Lu2 Sn1 Te1 [#122] by MACE-MPA-0 (machine-learned potential) -> max. Γ phonon freq. (computed cell) 143.4 1/cm
As1 Bi3 O4 Se3 [#38] by SevenNet-l3i5 (machine-learned potential) -> max. Γ phonon freq. (computed cell) 453.3 1/cm
Ag1 F8 Li1 U1 [#119] by HISS -> max. Γ phonon freq. (computed cell) 609.9 1/cm
MgZnSiGeO6 [Cm] by PBEsol -> max. Γ phonon freq. (computed cell) 749.8 1/cm
Cu4 Na1 S1 Se3 [#156] by PET-OMat-S (machine-learned potential) -> max. Γ phonon freq. (computed cell) 321.1 1/cm
Pb2 Se2 Sr1 Te1 [#44] by PET-MAD-S 1.6 (machine-learned potential) -> max. Γ phonon freq. (computed cell) 141.2 1/cm, energy relative to the composition-weighted average of SrPb$_{2}$Te$_{3}$ and SrPb$_{2}$Se$_{3}$ in their Immm forms 17.06 meV/atom
As7 P5 Te12 [#8] by SevenNet-0+D3(BJ) (machine-learned potential) (remark: doubtful: it relaxed to a cell whose proportions differ from the given one's by over 8%) -> max. Γ phonon freq. (computed cell) 291.6 1/cm
ordered ZnTe$_{0.75}$S$_{0.25}$ [#215] by PBEsol -> max. Γ phonon freq. (computed cell) 261.1 1/cm, energy relative to the composition-weighted average of ZnS and ZnTe in their F-43m forms 42.96 meV/atom
Cs3K3H4F2 [C2] by PBEsol -> max. Γ phonon freq. (computed cell) 743.9 1/cm
Co4 Fe2 Pd3 Pt3 [#8] by SevenNet-l3i5 (machine-learned potential) -> max. Γ phonon freq. (computed cell) 285.8 1/cm
C1 N1 P1 Zn1 [#43] by PET-OMAD-S (machine-learned potential) -> max. Γ phonon freq. (computed cell) 1909 1/cm
Rb6 Se5 Te1 [#157] by PBEsol -> max. Γ phonon freq. (computed cell) 246.6 1/cm
Al3 Cu10 Ga2 Zn1 [#38] by PET-OMAD-S (machine-learned potential) (remark: doubtful: it relaxed to a cell whose proportions differ from the given one's by over 8%) -> max. Γ phonon freq. (computed cell) 363.6 1/cm
Pb4Sn4S4TeSe3 [Cm] by PET-OMat-S (machine-learned potential) -> max. Γ phonon freq. (computed cell) 213.6 1/cm
rock salt MgS by PBEsol -> max. Γ phonon freq. (computed cell) 306.6 1/cm
Ge1 O4 Zn2 [#148] by PBEsol -> max. Γ phonon freq. (computed cell) 770.1 1/cm